According to r²SCAN molecular dynamics, the recoil ejection of ZnF from the surface of initially clean amorphous InGaZnO4 in which O is replaced by 2 F, 3.4 per square nanometre (kick along the outward normal to the group ZnF as a whole with ligands that it shared with its neighbours, which has 2 Zn-O, 2 Zn-F and 1 F-Ga bonds to the surface and whose Zn lies 1.20 Å below the highest atom, 1.16 nm² cell at 0 K, one trajectory after a recoil of 7.585 eV) (remark: may be off, as the trajectory didn't conserve energy well; a learned potential made the glass) has a ZnF2 exit angle relative to the normal as it clears the surface of 31 °, a lateral center-of-mass kinetic energy of ZnF2 upon detachment from the surface of 0.25 eV, a kinetic part of the ZnF2 rovibrational energy at escape of 0.44 eV, a substrate kinetic energy as ZnF2 escapes from the surface of 0.68 eV and a largest slab-atom displacement at the moment the ejected ZnF2 comes clear of 2.36 Å.